S1 Tl1(210) in #225 | DFT (r2SCAN) (remark: perhaps lowered by a distortion) | surface energy per unit area: 0.2 J/m2